Computed values

| Compound | Symmetry | System | Functional | Result |
|---|---|---|---|---|
| Co3N | P6322 | - | r2SCAN+DMFT at 600 K with a fixed double counting | relative resistivity variation (assumed scattering rate 1/τ → 0.1/τ) 38 %; paramagnetic-state power factor at 600 K from dynamical mean-field theory 0.0 μW/(cm K²); κe(600 K) from paramagnetic DMFT 18.7 W/m·K |
| rhombohedral Pt6Fe7 | R-3m | - | r2SCAN+DMFT at 600 K with a fixed double counting | relative resistivity variation (assumed scattering rate 1/τ → 0.1/τ) 5 %; paramagnetic-state power factor at 600 K from dynamical mean-field theory 0.0 μW/(cm K²); κe(600 K) from paramagnetic DMFT 15.9 W/m·K |
| orthorhombic Fe11WTb | Imm2 | - | r2SCAN+DMFT at 600 K with a fixed double counting | relative resistivity variation (assumed scattering rate 1/τ → 0.1/τ) 7 %; κe(600 K) from paramagnetic DMFT 15.2 W/m·K |
| Co5Ir | P-62m | - | r2SCAN+DMFT at 600 K with a fixed double counting | relative resistivity variation (assumed scattering rate 1/τ → 0.1/τ) 40 %; paramagnetic-state power factor at 600 K from dynamical mean-field theory 0.1 μW/(cm K²); κe(600 K) from paramagnetic DMFT 35.0 W/m·K |
| tetragonal Al4Fe3Mn | P4/mmm | - | r2SCAN+DMFT at 600 K with a fixed double counting | relative resistivity variation (assumed scattering rate 1/τ → 0.1/τ) 15 %; paramagnetic-state power factor at 600 K from dynamical mean-field theory 0.1 μW/(cm K²); electron thermal conductivity at 600 K from dynamical mean-field theory 13.7 W/m·K |
| CuPtO2 | Pmmm | double counting: following, bands: r2scan, kelvin: 600 | r2SCAN+DMFT at 600 K | relative resistivity variation (assumed scattering rate 1/τ → 0.1/τ) 90 % |
| hexagonal AlPtCr | P6_3/mmc | - | r2SCAN+DMFT at 600 K with a fixed double counting | relative resistivity variation (assumed scattering rate 1/τ → 0.1/τ) 9 %; paramagnetic-state power factor at 600 K from dynamical mean-field theory 0.0 μW/(cm K²); κe(600 K) from paramagnetic DMFT 13.7 W/m·K |
| RuSb2O6 | P42/mnm | - | r2SCAN+DMFT at 600 K | relative resistivity variation (assumed scattering rate 1/τ → 0.1/τ) 89 % |
| trigonal NiMnSb2 | P-3m1 | - | r2SCAN+DMFT at 600 K with a fixed double counting | relative resistivity variation (assumed scattering rate 1/τ → 0.1/τ) 17 %; paramagnetic-state power factor at 600 K from dynamical mean-field theory 1.0 μW/(cm K²); κe(600 K) from paramagnetic DMFT 14.9 W/m·K |
| tetragonal Co4Fe | I4/m | j: 1.5, double counting: fixed, bands: r2scan, kelvin: 600 | r2SCAN+DMFT at 600 K with J = 1.5 eV and a fixed double counting | relative resistivity variation (assumed scattering rate 1/τ → 0.1/τ) 7 %; paramagnetic-state power factor at 600 K from dynamical mean-field theory 0.7 μW/(cm K²); κe(600 K) from paramagnetic DMFT 15.1 W/m·K |
| hexagonal NiMnAs | P-62m | - | r2SCAN+DMFT at 600 K with a fixed double counting | relative resistivity variation (assumed scattering rate 1/τ → 0.1/τ) 1 %; paramagnetic-state power factor at 600 K from dynamical mean-field theory 0.0 μW/(cm K²); κe(600 K) from paramagnetic DMFT 7.0 W/m·K |
| CoOs3 | Pm-3m | - | r2SCAN+DMFT at 600 K with a fixed double counting | relative resistivity variation (assumed scattering rate 1/τ → 0.1/τ) 89 % |
| Γ phase (Zn9Fe4) | - | - | r2SCAN+DMFT at 600 K with a fixed double counting | relative resistivity variation (assumed scattering rate 1/τ → 0.1/τ) 1 %; κe(600 K) from paramagnetic DMFT 9.2 W/m·K |
| Mn8Co | I4/mmm | - | r2SCAN+DMFT at 600 K with a fixed double counting | relative resistivity variation (assumed scattering rate 1/τ → 0.1/τ) 3 %; paramagnetic-state power factor at 600 K from dynamical mean-field theory 0.4 μW/(cm K²); κe(600 K) from paramagnetic DMFT 11.4 W/m·K |
| MnFe2Co3 | P4/mmm | - | r2SCAN+DMFT at 600 K with a fixed double counting | relative resistivity variation (assumed scattering rate 1/τ → 0.1/τ) 6 %; paramagnetic-state power factor at 600 K from dynamical mean-field theory 0.6 μW/(cm K²); κe(600 K) from paramagnetic DMFT 15.2 W/m·K |
| Heusler Ni2MnSb | Fm-3m | j: 0.55, double counting: fixed, bands: r2scan, kelvin: 600 | r2SCAN+DMFT at 600 K with J = 0.55 eV and a fixed double counting | relative resistivity variation (assumed scattering rate 1/τ → 0.1/τ) 16 %; paramagnetic-state power factor at 600 K from dynamical mean-field theory 2.1 μW/(cm K²); κe(600 K) from paramagnetic DMFT 11.0 W/m·K |
| orthorhombic AlCoFe2 | Immm | - | r2SCAN+DMFT at 600 K with a fixed double counting | relative resistivity variation (assumed scattering rate 1/τ → 0.1/τ) 6 %; paramagnetic-state power factor at 600 K from dynamical mean-field theory 0.2 μW/(cm K²); κe(600 K) from paramagnetic DMFT 11.7 W/m·K |
| V3N2 | R-3c | - | r2SCAN+DMFT at 600 K | relative resistivity variation (assumed scattering rate 1/τ → 0.1/τ) 81 % |
| tetragonal Ti5Sr5O13 | P4/m | double counting: fixed, bands: r2scan, kelvin: 600 | r2SCAN+DMFT at 600 K with a fixed double counting | relative resistivity variation (assumed scattering rate 1/τ → 0.1/τ) 59 % |
| tetragonal Pt4Fe5 | I4/mmm | - | r2SCAN+DMFT at 600 K with a fixed double counting | relative resistivity variation (assumed scattering rate 1/τ → 0.1/τ) 5 %; paramagnetic-state power factor at 600 K from dynamical mean-field theory 0.3 μW/(cm K²); κe(600 K) from paramagnetic DMFT 18.5 W/m·K |
| orthorhombic Ga3Fe3Mn2 | Pmmm | - | r2SCAN+DMFT at 600 K with a fixed double counting | relative resistivity variation (assumed scattering rate 1/τ → 0.1/τ) 2 %; paramagnetic-state power factor at 600 K from dynamical mean-field theory 0.0 μW/(cm K²); κe(600 K) from paramagnetic DMFT 9.2 W/m·K |
| tetragonal RhRuMn6 | P4/mmm | j: 0.85, double counting: fixed, bands: r2scan, kelvin: 600 | r2SCAN+DMFT at 600 K with J = 0.85 eV and a fixed double counting | relative resistivity variation (assumed scattering rate 1/τ → 0.1/τ) 4 %; paramagnetic-state power factor at 600 K from dynamical mean-field theory 0.1 μW/(cm K²); κe(600 K) from paramagnetic DMFT 11.9 W/m·K |
| tetragonal Mn2La2RbO7 | I4/mmm | double counting: following, bands: pbesol, kelvin: 600 | PBEsol+DMFT at 600 K | relative resistivity variation (assumed scattering rate 1/τ → 0.1/τ) 6 %; paramagnetic-state power factor at 600 K from dynamical mean-field theory 0.0 μW/(cm K²); κe(600 K) from paramagnetic DMFT 0.5 W/m·K |
| low-temperature Al11Mn4 | - | - | r2SCAN+DMFT at 600 K with a fixed double counting | relative resistivity variation (assumed scattering rate 1/τ → 0.1/τ) 7 %; κe(600 K) from paramagnetic DMFT 3.4 W/m·K |